Within HSE06 ΔSCF on r2SCAN+rVV10 geometries, a surface O atom (bonded to Si, and to Hf of the adsorbate; 0.7 Å below the adsorbate-free surface's top heavy atom; one of 2 alike) beside the adsorbed product of the step O-H* + O-Hf(MeCp)2(OMe)* → (O)2Hf(MeCp)2* + MeOH (earlier: Hf(MeCp)2Me(OMe) binds at O-H and loses Me as CH4) on a-SiO2 (4.1 OH/nm²) (coverage = 0.69/nm2) (remark: its lab check passed, but had no case like this; one small patch, and a learned potential made the glass; the surface is metastable, as it has a lower form; the product may have lower forms) is found to have an O 1s core-level binding energy (CLBE, from the surface's pre-adsorption vacuum level, aligned to one measured peak) of 536.42 eV and a ΔBE(O 1s) vs. the substrate peak of -1.75 eV.